DFT results

Formula; Space group; System; Theory; Remark; Result
monazite-type neodymium arsenate; -; Eu at the Nd position; the study of a defect in HSE06 (with r2SCAN's lattice and size correction); 4f levels left out; "HSE06 donor ionization energy 5.77 eV; HSE06 acceptor ionisation energy of the defect, measured from the top of the valence band 4.03 eV; HSE06 depth of the defect's deepest level from the nearer band edge 2.26 eV"
Ag2HgGeTeSe3; Cm; H interstitial; a hydrogen-like model (on r2SCAN+rVV10's band mass); a hydrogen-like estimate; "HSE06 donor ionization energy 0.01 eV; HSE06 depth of the defect's deepest level from the nearer band edge 0.01 eV"
ZnInGeAs3; Cm; Ge interstitial; a hydrogen-like model (on r2SCAN+rVV10's band mass); a hydrogen-like estimate; "HSE06 donor ionization energy 0.00 eV; HSE06 depth of the defect's deepest level from the nearer band edge 0.02 eV"
Bi4SeS5; C2/m; H interstitial; a hydrogen-like model (on r2SCAN+rVV10's band mass); a hydrogen-like estimate; "HSE06 donor ionization energy 0.00 eV; HSE06 depth of the defect's deepest level from the nearer band edge 0.00 eV"